Computed values

At the HSE06 on r2SCAN geometries level, an H atom (neighbours Zn at 1.75 Å (which has 2 O), Zn at 1.87 Å (3 O); nearest O at 2.94 and 3.02 Å) at an O vacancy holding one H (charge 0; as H on metal; the missing O was bonded to 1 In and 3 Zn; nearest metals Zn at 1.7 Å, Zn at 2.0 Å, Zn at 2.2 Å, In at 2.7 Å and Zn at 3.2 Å) in amorphous InZnO_x (In/Zn = 1/5) (remark: not checked against measurements; a learned potential made the glass) shows an isotropic hyperfine constant A_iso of ¹H of 121 MHz, a ¹H hyperfine interaction along the principal axis of weakest coupling of 117 MHz, a ¹H hyperfine coupling tensor principal component (intermediate in magnitude) of 118 MHz and a strongest principal hyperfine coupling to the hydrogen-1 nucleus of 126 MHz.
According to HSE06 on r2SCAN geometries, an H atom (neighbours Zn at 1.67 Å (which has 3 O), Zn at 2.00 Å (4 O); nearest O at 2.68 and 2.69 Å) at an O vacancy holding one H (charge 0; as H on metal; the missing O was bonded to 1 In and 3 Zn; nearest metals Zn at 2.0 Å, Zn at 2.0 Å, In at 2.2 Å, Zn at 2.8 Å and In at 3.0 Å) in a-InGaZnO (In:Ga:Zn = 3:1:1) (remark: not checked against measurements; a learned potential made the glass; it may ionize in a larger cell; this form is never the stable one in HSE06) has an isotropic hyperfine constant A_iso of ¹H of 81.3 MHz, a ¹H hyperfine interaction along the principal axis of weakest coupling of 78.7 MHz, a ¹H hyperfine coupling tensor principal component (intermediate in magnitude) of 79.4 MHz and a strongest principal hyperfine coupling to the hydrogen-1 nucleus of 85.7 MHz.
At the r2SCAN level, an H atom (neighbours Ga at 1.56 Å (which has 2 O); nearest O at 2.41 and 2.59 Å) at an O vacancy with one H 2.1 Å away (charge 0; as H on metal; the missing O was bonded to 3 Ga; the metals nearest to the vacant site are Ga at 1.1 Å, Ga at 1.8 Å, Ga at 3.0 Å, Ga at 3.5 Å and Ga at 3.7 Å) in Ga₂O₃ in the amorphous phase (remark: not checked against measurements; a learned potential made the glass; this form is never the stable one in HSE06) shows an isotropic hyperfine constant A_iso of ¹H of 319 MHz, a ¹H hyperfine interaction along the principal axis of weakest coupling of 316 MHz, a ¹H hyperfine coupling tensor principal component (intermediate in magnitude) of 319 MHz and a strongest principal hyperfine coupling to the hydrogen-1 nucleus of 321 MHz.